| Crystal | Space group | Case | Theory | Result |
|---|---|---|---|---|
| BiSrLi(101) | Pnma | Bi-terminated, with 2 Sr beneath | r2SCAN+rVV10 | surface energy per unit area 0.7 J/m^2 |
| SrMnF6 | R-3 | (0001) surface, ending in half a plane of Sr over 3 F | r2SCAN+U | position of filled surface states above the valence band edge 0.57 eV; depth of empty surface states below the conduction band minimum 0.15 eV; mean tensile surface stress (τ11 + τ22)/2 -0.2 N/m |